PdPtGeSi in Cm by r2SCAN (remark: doubtful: it includes the strain energy of another functional's geometry) -> energy of mixing from Pd2GeSi and Pt2GeSi in the Cm structure -17.51 meV/atom